When P on Si's site next to interstitial O in alpha-quartz SiO2 (space group P3221) (net spin 1 μB at charge 0 and 0 μB at charge -1, in a metastable form at charge 0) is calculated with DD-r2SCAN (remark: such values missed their lab check), the relaxation energy (charge 0, from the geometry of charge -1) is 2.32 eV, the Huang Rhys factor (charge 0, from the geometry of charge -1) is 67, the effective phonon energy (charge 0, along the 0/-1 configuration coordinate) is 31 meV, the relaxation energy (charge -1, from the geometry of charge 0) is 2.26 eV, the Huang Rhys factor (charge -1, from the geometry of charge 0) is 44 and the effective phonon energy (charge -1, along the 0/-1 configuration coordinate) is 46 meV.
When a $\mathrm{Au_{Al}}$ center in AlN (total magnetization (μB): 2 for q = +2, 3 for q = +1) is calculated with DFT-HSE06 (remark: such values missed their lab check), the relaxation energy (charge +2, from the geometry of charge +1) is 0.56 eV, the Huang Rhys factor (charge +2, from the geometry of charge +1) is 24, the effective phonon energy (charge +2, along the +2/+1 configuration coordinate) is 16 meV, the relaxation energy (charge +1, from the geometry of charge +2) is 0.87 eV, the Huang Rhys factor (charge +1, from the geometry of charge +2) is 33 and the effective phonon energy (charge +1, along the +2/+1 configuration coordinate) is 22 meV.
We ran DFT-HSE06 on a $\mathrm{Ta_{i}}$ center in GaN (total magnetization (μB): 1 for q = +4, 0 for q = +3, metastable minimum for q = +3) (remark: the same atoms are lower as another defect; such values missed their lab check) and found that its relaxation energy (charge +4, from the geometry of charge +3) is 1.60 eV, its Huang Rhys factor (charge +4, from the geometry of charge +3) is 70, its effective phonon energy (charge +4, along the +4/+3 configuration coordinate) is 21 meV, its relaxation energy (charge +3, from the geometry of charge +4) is 0.97 eV, its Huang Rhys factor (charge +3, from the geometry of charge +4) is 53 and its effective phonon energy (charge +3, along the +4/+3 configuration coordinate) is 16 meV.
We ran HISS on Hg on Ge's site in rutile GeO2 (space group P42/mnm) (net spin 0 μB at charge +2 and 1 μB at charge +1) (remark: such values missed their lab check) and found that its relaxation energy (charge +2, from the geometry of charge +1) is 0.93 eV, its Huang Rhys factor (charge +2, from the geometry of charge +1) is 13, its effective phonon energy (charge +2, along the +2/+1 configuration coordinate) is 63 meV, its relaxation energy (charge +1, from the geometry of charge +2) is 1.06 eV, its Huang Rhys factor (charge +1, from the geometry of charge +2) is 15 and its effective phonon energy (charge +1, along the +2/+1 configuration coordinate) is 65 meV.